Q: What does rev-vdW-DF2 give for SiH2Cl2 adsorbed on Si-terminated NiSi2(111) precovered with 8.7 Cl per nm² (1.15 nm² cell) (remark: the surface itself rearranges)?
A: The internal Cl-Si bond length of the adsorbate is 2.06 angstrom and the internal Si-H bond length of the adsorbate is 1.48 angstrom.